With PBEsol ΔSCF on r²SCAN+rVV10 geometries, we obtain for a surface Mg atom (bonded to 5 O, and to N of the adsorbate; 0.2 Å above the adsorbate-free surface's top heavy atom; one of 3 alike) beside intact adsorbed ZrCp(NMe2)3 on bare MgO(100) (coverage 0.71 per nm²) (remark: its lab check passed, but had no case like this; a bond of the surface opens) a Mg 2p3/2 relative binding energy (substrate line set to zero) of 0.44 eV.